First-principles data

[HISS] monoclinic hafnium oxide, interstitial nitrogen atom (Nᵢ), total magnetic moment 0 μB for q = +1 and 1 μB for q = 0, metastable configuration at q = +1: mass-weighted displacement ΔQ between the charge states (+1/0) = 7.13 amu^½ Å, largest displacement of an atom between the charge states (+1/0) = 0.93 Å